First-principles data

bare Cu(111), ordered monolayer of the phosphonic acid C12H11O3P (R-PO(OH)2 → RPO3H* + ½ H2, R = biphenyl-4-yl), 5.21 molecules per nm², 2 per cell; BEEF-vdW on rev-vdW-DF2 geometries (remark: this kind of calculation missed its lab check; such changes were mostly too negative); work function change upon coating -1.21 eV
hydroxylated α-Al2O3(0001) (15.3 bridging OH/nm²), ordered monolayer of the silanetriol C12H28O3Si (O-H* + R-Si(OH)3 → O-Si(OH)2R* + H2O, R = dodecyl), coverage 5.11 molecules nm⁻², 1 per surface cell; optB88-vdW on rev-vdW-DF2 geometries (remark: this kind of calculation missed its lab check; such changes were mostly too negative; the silanes aren't cross-linked); vacuum level shift ΔE_vac on coating, excluding band bending 1.00 eV